Computed values

PET-OMAD-S (machine-learned potential) predicts that orthorhombic ordered GaP0.5As0.5 in Pmn2_1 has a θD from elastic constants of 350.3 K.
PET-OMAD-S (machine-learned potential) gives cubic Hf4CN3 in Pm-3m a θD from elastic constants of 512.4 K.
PET-OMat-S (machine-learned potential) gives hexagonal intermetallic Hf3ZnCo2Ga3 in P-6 a θD from elastic constants of 321.0 K.
DFT-PBEsol predicts that monoclinic In5Al3P2Sb6 in Pm (remark: doubtful) has a θD from elastic constants of 236.8 K.
EAM (force field) predicts that L12 AlCu3 has a θD from elastic constants of 398.8 K.
DFT-PBE predicts that monoclinic Hg2As3I in C2/c has a θD from elastic constants of 156.2 K.
PET-OMat-S (machine-learned potential) predicts that monoclinic platinum cobalt silicide (Pt3CoSi4) in Cm has a θD from elastic constants of 362.7 K.
DFT (LDA) gives Si3Ge in P-4m2 a θD from elastic constants of 537.6 K.
SevenNet-l3i5 (machine-learned potential) gives hexagonal intermetallic LaZn3Pt2 in P6/mmm a θD from elastic constants of 229.8 K.
MACE-MPA-0 (machine-learned potential) gives monoclinic lanthanum yttrium niobium oxide (LaY5Nb2O14) in C2/m a θD from elastic constants of 494.7 K.
PET-MAD-S 1.6 (machine-learned potential) predicts that monoclinic ordered InP0.6As0.4 in Cm has a θD from elastic constants of 259.1 K.
MACE-MPA-0 (machine-learned potential) gives tetragonal Al4AsP3O16 in I-4 a θD from elastic constants of 404.6 K.
DFT-PBEsol predicts that rhombohedral intermetallic Ca3La3CdPb in R-3m has a θD from elastic constants of 191.2 K.
SevenNet-0 (machine-learned potential) gives monoclinic Mg2SnSiN4 in P2_1 a θD from elastic constants of 591.6 K.
MACE-MPA-0+D3(BJ) (machine-learned potential) predicts that orthorhombic Cs2Pb2Br3Cl3 in Fmmm has a θD from elastic constants of 145.7 K.
DFT-PBEsol predicts that orthorhombic yttrium scandium indium nitride (YScInN3) in Imm2 has a θD from elastic constants of 579.0 K.
SevenNet-0 (machine-learned potential) predicts that orthorhombic Be6P2BiAs in Fmm2 has a θD from elastic constants of 323.5 K.
MACE-MPA-0 (machine-learned potential) predicts that monoclinic titanium tungsten oxide (TiWO4) in Pc has a θD from elastic constants of 396.2 K.
PET-OMAD-S (machine-learned potential) gives CuAu-ordered AlInAs2 in P-4m2 a θD from elastic constants of 277.7 K.
DFT-PBEsol gives orthorhombic indium gallium aluminum antimonide (In2GaAlSb4) in Pmm2 a θD from elastic constants of 219.8 K.
DFT-PBE predicts that trigonal HfZrCN in P3m1 has a θD from elastic constants of 544.7 K.
SevenNet-0 (machine-learned potential) gives monoclinic CsRbTeSe4 in Cm (remark: doubtful: it relaxed to a cell whose proportions differ from the given one's by over 8%) a θD from elastic constants of 95.97 K.
SevenNet-0+D3(BJ) (machine-learned potential) gives monoclinic SrHfTaNbO8 in Cm a θD from elastic constants of 299.3 K.
MACE-MPA-0 (machine-learned potential) gives rhombohedral YInScAlO6 in R3 a θD from elastic constants of 558.6 K.
DFT-r2SCAN predicts that zincblende germanium carbide in F-43m has a θD from elastic constants of 751.7 K.
SevenNet-l3i5 (machine-learned potential) gives monoclinic aluminum scandium gallium oxide (Al2ScGaO6) in Cm a θD from elastic constants of 487.2 K.
MACE-MPA-0 (machine-learned potential) predicts that monoclinic SnGeCSi2 in Cm has a θD from elastic constants of 311.2 K.
PET-OMAD-S (machine-learned potential) gives Sn3SbAs2 in Immm a θD from elastic constants of 222.2 K.
GFN1-xTB (tight binding) predicts that tetragonal ordered Si0.5Sn0.25Ge0.25 in P-4m2 has a θD from elastic constants of 305.0 K.
DFT-PBE gives monoclinic tungsten molybdenum carbide (WMoC) in P2_1/c a θD from elastic constants of 506.7 K.
DFT-PBE predicts that monoclinic Pb7S6Se in C2/m has a θD from elastic constants of 218.9 K.